First-principles data

Q: What does PBE give for the (010) face of orthorhombic Hf2Nb3 [Fmmm, no. 69] (9.8 Å thick film)?
A: The mean distance to the nearest neighbour is 2.810 Å, the distance between the film's outermost nuclei is 7.597 Å and the shortest distance between two atoms is 2.645 Å.

Task: estimate the HSE06 result for the (11-20) face of trigonal Zn2STe [P3m1, no. 156] (8.1 Å thick film).
Answer: ionization potential 5.99 eV

Q: What does PBEsol give for the (11-20) surface of TiMoC2 [R-3m] (6.1 Å film)?
A: The density of states within about 0.2 eV of the Fermi level is 0.518 states/eV per atom.

Q: What does LDA give for rhombohedral germanium telluride?
A: The calculated widest gap near the Fermi level is 0.415 eV and the calculated gap between filled and empty levels is 0.415 eV.
Measurements on it find an optical gap of 0.8 eV (crystalline, approximate absorption edge, probably Burstein-shifted above the true gap).